At the DFT (PBEsol) level, TiTaN2 (space group P4/mmm) (remark: doubtful) shows an average electron speed at the Fermi level of 8.102 10⁵ m/s.
At the PBE+D3(BJ) level, Tl₂SbBi (space group P4/mmm) (remark: doubtful) shows an average electron speed at the Fermi level of 6.299 10⁵ m/s.
At the LAK level, Nb2CuAl (space group Pmmm) (-0.5% biaxial strain in the (001) plane) (remark: doubtful) shows an average electron speed at the Fermi level of 3.891 10⁵ m/s.
According to TPSS, NiSb (space group P63/mmc) (started as wurtzite) (remark: doubtful) has an average electron speed at the Fermi level of 5.560 10⁵ m/s.
According to DFT (PBE), NiCu intermetallic (space group Pm3̄m) (lattice parameters set to NiAl values) has an average electron speed at the Fermi level of 1.986 10⁵ m/s and a maximum site-projected spin moment of 0.220 μB.
At the PBE+D3(BJ) level, selenium (space group C2/m) (P = 1 GPa) shows an average electron speed at the Fermi level of 7.182 10⁵ m/s.
At the DFT (PBEsol) level, full-Heusler FeCo₂In (P = 6 GPa) shows an average electron speed at the Fermi level of 5.831 10⁵ m/s and a maximum site-projected spin moment of 2.770 μB.
According to DFT (PBEsol), ZnAl intermetallic (space group Fd3̄m) has an average electron speed at the Fermi level of 13.38 10⁵ m/s, a directionally averaged bare plasma frequency of 12.08 eV and a directionally averaged resistivity–mean free path product of 5.307 10⁻¹⁶ Ω m².
According to DFT (PBE), BaP2 (space group P6/mmm) (remark: doubtful) has an average electron speed at the Fermi level of 4.763 10⁵ m/s.
At the TPSS level, SiSn (space group Fm-3m) shows an average electron speed at the Fermi level of 12.95 10⁵ m/s.
At the r²SCAN+SOC level, tin (space group Pm3̄m) shows an average electron speed at the Fermi level of 13.91 10⁵ m/s.
According to DFT (PBE), CoAl₃ intermetallic (space group Pm3̄m) (remark: doubtful) has an average electron speed at the Fermi level of 5.504 10⁵ m/s.